TlAgTe2 (I-42d), (103) surface | r2SCAN+rVV10 | γ$_{surf}$ 0.4 J/m²
Cu2HgTiS4 (P-42m), (112) surface | r2SCAN (remark: may be polar) | γ$_{surf}$ 0.5 J/m²